Simulation summary

zinc-blende GaSb, +2.4% biaxial strain in (111), no Poisson relaxation by HSE → computed min. direct gap 0.354 eV [lab value: unstrained GaSb (zinc-blende, F-43m): band gap = 0.68 eV (direct)]
4H-SiC, under an applied pressure of 15 GPa by GW (G₀W₀@HSE06) → computed min. direct gap 4.748 eV [lab value: SiC (3C, F-43m) at ambient pressure: smallest direct gap = 5.8 eV (X5v-X1c critical point transition, assigned with band calculation, reflectivity)]